Within PBEsol ΔSCF on HSE06 geometries, a Si atom (bonded to 3 O at 1.61 to 1.65 Å and 1 Si at 2.38 Å; 1.4 Å from the defect's centre; 5.1 Å into the amorphous SiO2 from the interface) at an O vacancy (charge 0; 5.7 Å into the amorphous SiO2 from the interface) in a stack of orthorhombic Hf0.5Zr0.5O2(100) on amorphous SiO2 (remark: atoms' shifts narrowly missed their lab check; one small model of the interface; the alloy is an ordered stand-in; the frozen core made Si's shifts 12% too large in test molecules) is found to have a core-level Si 2p binding-energy shift (relative to the same atom without the defect) of -0.74 eV, an initial-state part of the Si 2p shift (relative to the same atom without the defect) of -0.31 eV and a final-state (screening) part of the Si 2p shift (relative to the same atom without the defect) of -0.43 eV. A Si atom (bonded to 1 H at 1.48 Å and 3 C at 1.87 to 1.88 Å; bonded to the added H; 0.8 Å into the 4H-SiC from the interface at the Si face (0001) of 4H-SiC) at interstitial H (charge -1; 0.7 Å into the amorphous SiO2 from the interface at the Si face (0001) of 4H-SiC) in a stack of nitrided SiO2 film on the polar 4H-SiC surfaces was studied in HSE06 ΔSCF (remark: atoms' shifts narrowly missed their lab check; one small model of the interface; the frozen core made Si's shifts 12% too large in test molecules), where its core-level Si 2p binding-energy shift (relative to the same atom without the defect) equals -0.64 eV. Within r2SCAN ΔSCF on HSE06 geometries, a Si atom (bonded to 4 Si at 2.34 to 2.37 Å; 4.4 Å from the defect's centre; 2.4 Å into the Si from the interface) at P on Si's site with added H (charge 0; 3.2 Å into the Si from the interface) in a stack of SiO2/Si(001) (remark: atoms' shifts narrowly missed their lab check; one small model of the interface; the frozen core made Si's shifts 12% too large in test molecules) is found to have a core-level Si 2p binding-energy shift (relative to the mean line inside the Si without the defect) of -0.21 eV. A Si_C-Mg_Si pair in 4H-silicon carbide (P63mc, #186) (4H polytype, charge 0, on the Si site with 4 C at 1.88 to 1.89 Å and the C site with 4 Si at 1.89 Å, atom: Si with 3 Si at 2.20 Å and 1 Mg at 2.44 Å, part of the defect) was studied in HSE06 ΔSCF on r2SCAN geometries (remark: such values missed their lab check; the frozen core may make Si's shifts 10 to 20% too large), where its core-level Si 2p binding-energy shift (relative to the mean over Si's sites in the perfect crystal) equals -1.50 eV. A Si atom (bonded to 1 H at 1.50 Å, 2 O at 1.63 to 1.65 Å and 1 Si at 2.41 Å; bonded to the added H; 0.4 Å into the amorphous SiO2 from the Si/SiO2 interface at the channel's upper face) at interstitial H (charge -1; 1.4 Å into the amorphous SiO2 from the Si/SiO2 interface at the channel's upper face) in a stack of HfO2/SiO2 on Si(001) was studied in r2SCAN ΔSCF on HSE06 geometries (remark: atoms' shifts narrowly missed their lab check; one small model of the interface; the frozen core made Si's shifts 12% too large in test molecules), where its core-level Si 2p binding-energy shift (relative to the same atom without the defect) equals -0.32 eV. Within r2SCAN ΔSCF on HSE06 geometries, a Si atom (bonded to 4 O at 1.59 to 1.68 Å; 2.3 Å from the defect's centre; 2.5 Å into the amorphous SiO2 from the interface) at interstitial H (charge +1; 2.8 Å into the amorphous SiO2 from the interface) in a stack of model 2 of an amorphous SiO2 film on amorphous InGaZnO4 (remark: atoms' shifts narrowly missed their lab check; one small model of the interface; the frozen core made Si's shifts 12% too large in test molecules) is found to have a core-level Si 2p binding-energy shift (relative to the same atom without the defect) of 1.51 eV. Within r2SCAN ΔSCF on HSE06 geometries, a Si atom (bonded to 4 N at 1.70 to 1.75 Å; 2.8 Å from the defect's centre; 6.2 Å into the amorphous Si3N4 from the other interface) at interstitial Si (charge +2; 6.8 Å into the amorphous Si3N4 from the interface) in a stack of Si3N4 with an overlayer of SiO2 (remark: atoms' shifts narrowly missed their lab check; one small model of the interface; includes a wider rearrangement of the stack; a bond of the stack has broken; the frozen core made Si's shifts 12% too large in test molecules; not converged with the cell's size) is found to have a core-level Si 2p binding-energy shift (relative to the mean line inside the amorphous Si3N4 without the defect) of 0.32 eV. A Si atom (bonded to 1 O at 1.68 Å, 2 Si at 2.34 to 2.46 Å and 1 Ge at 2.44 Å; 1.4 Å from the defect's centre; 0.9 Å into the amorphous SiO2 from the interface) at an O vacancy (charge 0; 1.8 Å into the amorphous SiO2 from the interface) in a stack of SiO2 on Si0.75Ge0.25(001) biaxially strained to the Si lattice constant was studied in HSE06 ΔSCF (remark: atoms' shifts narrowly missed their lab check; one small model of the interface; the alloy is an ordered stand-in; the frozen core made Si's shifts 12% too large in test molecules), where its core-level Si 2p binding-energy shift (relative to the same atom without the defect) equals -0.64 eV. Within r2SCAN ΔSCF on HSE06 geometries, a Si atom (bonded to 3 O at 1.61 to 1.65 Å and 1 Si at 2.37 Å; 1.4 Å from the defect's centre; 4.2 Å into the amorphous SiO2 from the interface) at an O vacancy (charge 0; 4.6 Å into the amorphous SiO2 from the interface) in a stack of (001)-oriented monoclinic HfO2 on amorphous SiO2 (remark: atoms' shifts narrowly missed their lab check; one small model of the interface; the frozen core made Si's shifts 12% too large in test molecules) is found to have a core-level Si 2p binding-energy shift (relative to the same atom without the defect) of -0.75 eV. Within r2SCAN ΔSCF on HSE06 geometries, a Si atom (bonded to 1 H at 1.49 Å and 3 Si at 2.29 to 2.34 Å; bonded to the added H; 0.9 Å into the Si from the interface) at interstitial H (charge -1; 1.0 Å into the Si from the interface) in a stack of Si4O5N2/Si(001) (remark: atoms' shifts narrowly missed their lab check; one small model of the interface; a bond of the stack has broken; the frozen core made Si's shifts 12% too large in test molecules) is found to have a core-level Si 2p binding-energy shift (relative to the same atom without the defect) of -0.56 eV.